compound; symmetry; method; formation energy [eV/atom]
orthorhombic Al2AuInP4; Pmm2; GGA-PBEsol; -0.21